Relaxed structures from a DFT study of the aqueous oxidation of the Ge-H bond of GeH3-H by H2O2 with F⁻; 3 further explicit waters, its parts already together, one-step oxidation

They can include metastable forms and fragments. Learned potentials proposed many of the starting structures.

The reactants' complex (1 F, 1 Ge, 12 H and 5 O atoms, charge -1, singlet), relaxed in B3LYP-D4 in a continuum of water:
19
pbc="F F F"
Ge 0.092 0.928 -2.404
H 0.155 2.067 -1.371
O -1.281 0.45 2.486
O -1.811 0.787 1.183
F 1.129 -0.123 1.944
O -1.985 -1.687 0.106
O 2.481 1.779 0.782
O 0.718 -1.971 0.194
H 0.162 1.524 -3.823
H -1.223 0.152 -2.237
H 1.285 -0.021 -2.196
H -0.309 0.249 2.289
H -1.96 -0.11 0.774
H -2.365 -2.328 0.726
H -1.008 -1.87 0.111
H 1.963 2.015 -0.002
H 1.956 1.054 1.218
H 1.075 -1.641 -0.644
H 0.925 -1.254 0.863

The products' complex (1 F, 1 Ge, 12 H and 5 O atoms, charge -1, singlet), relaxed in B3LYP-D4 in a continuum of water:
19
pbc="F F F"
Ge -0.371 2.613 -0.529
H 1.48 0.198 -0.816
O 0.897 1.545 0.216
O 1.709 -0.672 -1.223
F -0.063 -0.155 1.915
O -2.161 -0.68 0.501
O 1.458 -2.112 1.166
O -0.936 -1.364 -1.932
H -1.272 3.149 0.598
H -1.177 1.789 -1.548
H 0.428 3.732 -1.213
H 0.51 0.927 0.902
H 1.744 -1.27 -0.442
H -2.607 -1.437 0.907
H -1.372 -0.495 1.088
H 2.244 -2.121 1.732
H 0.885 -1.372 1.521
H 0.003 -1.132 -1.752
H -1.398 -1.143 -1.092
